1. Ca2RhSi in P21/m: r2SCAN D<sub>calc</sub> 3.51 g/cm^3, E<sub>hull</sub> (compound itself excluded from the hull) 121 meV/atom, E<sub>coh</sub> 4.15 eV per atom, density of states at the Fermi level 0.31 per eV per atom
2. monoclinic Ga<sub>3</sub>Se<sub>4</sub> in #10: r2SCAN+rVV10 ΔE<sub>f</sub> -0.66 eV per atom
3. Cs5PtAu3 in P63/mmc: r2SCAN D<sub>calc</sub> 6.80 g/cm^3, E<sub>hull</sub> (compound itself excluded from the hull) 54 meV/atom, E<sub>coh</sub> 2.39 eV per atom
4. rhombohedral Ge<sub>2</sub>SbTe<sub>2</sub> in #160: vdW-DF3-opt2 net magnetization 0.00 μB/atom